Simulation summary

Formula  Space group  System  Method  Remark  Result
iridium monosilicide (IrSi)  Pnma  one Cl atom captured by the Si monovacancy, Cl with 6 Ir and 2 Si neighbors  PBEsol on rescaled r²SCAN geometries  not checked against measurements; the small cell strains the interstitial, raising its energy  binding energy of interstitial Cl to the vacancy (positive if they attract, without zero-point energy) 4.46 eV; binding energy of interstitial Cl to the vacancy (positive if they attract, with zero-point energy from r2SCAN) 4.48 eV
dititanium nitride (Ti2N)  P42/mnm  one Cl atom captured by the Ti monovacancy, Cl with 5 Ti and 4 N neighbors  r²SCAN  not checked against measurements; the lowest interstitial has a host atom off its site, which may take a high barrier to reach; in the undisturbed crystal it would dissolve less, bind to vacancies more strongly and perhaps move faster  binding energy of interstitial Cl to the vacancy (positive if they attract, without zero-point energy) 2.53 eV; binding energy of interstitial Cl to the vacancy (positive if they attract, with zero-point energy) 2.54 eV
TaN  P-6m2  Cl trapped at a vacancy of N, Cl next to 6 Ta and 8 N  RPBE on rescaled r²SCAN geometries  not checked against measurements; the small cell strains the interstitial, raising its energy  binding energy of interstitial Cl to the vacancy (positive if they attract, without zero-point energy) 7.83 eV; binding energy of interstitial Cl to the vacancy (positive if they attract, with zero-point energy from r2SCAN) 7.83 eV
TiAlN2  I41/amd  Cl trapped at a vacancy of N, Cl next to 3 Al and 3 Ti and 2 N  r²SCAN  not checked against measurements; the small cell strains the interstitial, raising its energy  binding energy of interstitial Cl to the vacancy (positive if they attract, without zero-point energy) 6.42 eV; binding energy of interstitial Cl to the vacancy (positive if they attract, with zero-point energy) 6.42 eV